Computed values

- CsI4In2Tl (P2/m), point defect V_Cs×, calculated in a cell of 32 atoms: r²SCAN net spin moment of the cell 1 μB, largest spin moment on one atom 0.358 μB